First-principles data

[DFT (r2SCAN)] Cr2Pd9Te (P4/mmm, No. 123): calculated band gap = 0.00 eV